We ran r²SCAN+rVV10 on BaCaMgSe3 (Cmcm, #63) and found that its distance to the next valence band is 0.03 eV.
We ran r²SCAN+rVV10 on YBi3O4Cl4 (Pmm2, #25) and found that its distance to the next valence band is 0.18 eV.